Simulation summary

When Li2CaPbCl6 (R3) ([0001] axis strained uniaxially by +3%) is calculated with r2SCAN, the E_strained − E_unstrained is 1.462 meV/atom and the axial stress under uniaxial loading (tensile positive) is 0.743 GPa.

When Y2MnIr4As3 (P-4m2) is calculated with SevenNet-l3i5 (machine-learned potential) (remark: not the ground state; doubtful: it relaxed to a cell whose proportions differ from the given one's by over 8%), the formation energy is -0.71 eV/atom.

When CdAl2SnO6 (P-3m1) ((0001) plane strained biaxially by +2%, remaining dimensions unchanged) is calculated with r2SCAN+D3(BJ), the nearest-neighbor distance averaged over all atoms is 1.922 angstrom, the d_min(Al–first shell) is 1.701 angstrom and the longest center-to-vertex distance in the Al coordination polyhedron is 1.917 angstrom.

We ran PBEsol on fcc Fe and found that its net spin moment is 0.45 μB/atom. In the lab, Fe (fcc, Fm-3m) shows a saturation moment per atom of 2.5 μB (film, metastable fcc, epitaxial, high-spin, lattice constant 3.65 A).

When NaAg2GeSi (I4mm) is calculated with PET-OMat-S (machine-learned potential) (remark: without LO-TO splitting), the highest phonon wavenumber at q = 0 (without LO–TO splitting) is 330 1/cm.

We ran PBEsol on MnAg3 (P4/nmm) and found that its net spin moment is 0.83 μB/atom.

When AgBiTe2 (R-3m) (started as R-3m) is calculated with MS2, the density of electronic states g(E) within roughly 0.4 eV on either side of the Fermi level is 0.223 states/eV per atom.

When Mn7Al2O6 (C2/m) is calculated with r2SCAN, the formation energy is -1.40 eV/atom.